First-principles data

1. CoNaK2N6O12 (Fm-3), neutral Na-on-K antisite defect, periodic cell with 44 atoms: sX-LDA theoretical widest DOS gap near the Fermi level E_F 4.602 eV, theoretical occupied-unoccupied gap 4.602 eV
2. SnGe (P-4m2): LDA electronic density of states near the Fermi level (within about 0.4 eV) 0.101 states/eV per atom
3. InMgCa(10-10) (P-62m), 6.9 Å slab: HSE06 E_vac − E_F 2.93 eV
4. CsFeI3 (C2/m): r2SCAN mean atomic volume 44.1 Å3/atom
5. Sn2Pb5Se7 (Immm), neutral vacant Se site (site 4 of 4), 28-atom cell, μ_i = μ_i(pure element): MACE-MPA-0 (machine-learned potential) formation energy 1.96 eV
6. GaPd14Mn (P4/mmm): HLE17 electronic density of states near the Fermi level (within about 0.4 eV) 0.986 states/eV per atom, spin polarisation near the Fermi level -11.08 %, maximum local spin moment 4.379 μB
7. TaTiCu3Ga (Amm2): PBEsol (remark: doubtful: it relaxed to a cell whose proportions differ from the given one's by over 8%) mean atomic volume 13.9 Å3/atom
8. famatinite Cu3SbS4 (I-42m), In substituting for Cu (site 2 of 2), 1 in 12: PET-OMat-S (machine-learned potential) substitutional energy -0.05 eV
9. Ti2Hf2Se7Te (Pm), two-dimensional structure, number of layers: 2: r2SCAN+D3(BJ) electronic density of states near the Fermi level (within about 0.2 eV) 0.188 states/eV per atom
10. ScCoTiSi2 (C2/m), (010) surface, 7.7 Å film: GAM E_vac − E_F 4.07 eV
11. Fe3Ge (Fm-3m), Cd substituting for Fe (next to 8 Fe), 1 in 24: r2SCAN electronic density of states near the Fermi level (within about 0.4 eV) 0.740 states/eV per atom, spin polarisation near the Fermi level -47.26 %, total magnetic moment per cell 52.25 μB, maximum local spin moment 2.653 μB
12. Sn4S3SeTe4 (P3m1), neutral vacant Te site (site 1 of 4), 36-atom cell, μ_i = μ_i(pure element): LDA (remark: doubtful: it includes the strain energy of another functional's geometry) formation energy 0.22 eV
13. Si8P7N (Cm): PBEsol (remark: doubtful: the cell and its end members may not have kept one structure) formation energy referenced to the Pnnm phases of SiN and SiP 65.30 meV atom⁻¹
14. andalusite (Al2SiO5), Bi-for-Al substitution (6-fold site), sublattice concentration 1/8: HSE06 (remark: doubtful: the result may have an error that comes from the set-up or the analysis) average of the 6 shortest interatomic distances from the doping site 2.356 Å
15. IrMnCaO4 (P2/m): r2SCAN+SOC theoretical E_g 0.00 eV
16. Sc5TeSe5 (P-1), neutral vacant Se site (site 1 of 3), periodic cell with 33 atoms: HSE06 electronic density of states near the Fermi level (within about 0.4 eV) 0.429 states/eV per atom
17. InBi3Te6 (Cmc2_1), neutral vacant Bi site (site 1 of 2), 40-atom cell, μ_i = μ_i(pure element): PET-OMat-S (machine-learned potential) formation energy 1.21 eV
18. Y3Mg2 (P4/mmm), neutral vacant Mg site (site 1 of 2), supercell of 40 atoms, under yttrium-rich conditions: PET-OMat-S (machine-learned potential) formation energy 1.26 eV
19. CuCo(11-20) (R-3m), 5.0 Å slab: r2SCAN+rVV10 surface energy σ 2.51 J/m²
20. Ag8As (I4/mmm), Pt substituting for Ag (next to 11 Ag and 1 As), 1 in 24: r2SCAN electronic density of states near the Fermi level (within about 0.4 eV) 0.285 states/eV per atom
21. MoW3S3Te5 (P1), neutral H at an interstitial site, periodic cell with 24 atoms: r2SCAN+rVV10 maximum atomic displacement in the host lattice 0.074 Å
22. BaLi2O2 (P-3m1): PBEsol C44 42.59 GPa, ν (Hill average) 0.333, polycrystalline P-wave velocity 4.822 km/s, aggregate shear-wave velocity V_S 2.415 km/s, Debye temperature from elastic constants 338.6 K
23. Ca2SrN2 (P-3m1), P-for-N substitution, sublattice concentration 1/12: evGW0@PBEsol theoretical widest DOS gap near the Fermi level E_F 2.362 eV, theoretical occupied-unoccupied gap 2.362 eV
24. Nb2B3 (Cmcm), (001) surface, 4.7 Å film: r2SCAN surface energy σ 3.23 J/m²
25. Fe4Ge(110) (I4/m), 13.1 Å slab: HSE06 (remark: doubtful: it includes the strain energy of another functional's geometry) surface energy σ 2.41 J/m²
26. Ge6TeSe5 (Cm): PET-MAD-S 1.6 (machine-learned potential) (remark: doubtful: it relaxed to a cell whose proportions differ from the given one's by over 8%) mean atomic volume 24.5 Å3/atom
27. Zn2MgS2Te (Imm2), Li-for-Mg substitution, sublattice concentration 1/5: LDA (remark: doubtful: it includes the strain energy of another functional's geometry) substitutional energy 0.31 eV
28. V2Pd5 (C2/c), (001) surface, 3.5 Å film: TASK (remark: doubtful) E_vac − E_F 3.56 eV
29. ScHfPt4In2 (P-6m2), neutral Sc vacancy, 32-atom cell, from the pure elements: HSE06 (remark: doubtful: it includes the strain energy of another functional's geometry) formation energy 4.76 eV
30. Ti3Ta2Zr3Si8 (Pm), neutral vacant Ti site (site 2 of 3), periodic cell with 32 atoms: PBEsol electronic density of states near the Fermi level (within about 0.4 eV) 0.429 states/eV per atom
31. SnGeBi4Te8, Pb substituting for Bi (site 2 of 2) in a sheet, 1 in 8: r2SCAN E_vac − E_F 5.28 eV
32. Ti3Ru2 (P4/mmm), (110) surface, 8.6 Å film: PBEsol E_vac − E_F 4.45 eV